Simulation summary

Calculations on a P interstitial defect (P(i)) in Ni (space group Fm-3m) (ferromagnetic, most stable site, P next to 6 Ni) with RPBE yield a shortest P-Ni distance of 2.06 Å and a distance of P from the nearest ideal Ni site of 1.78 Å.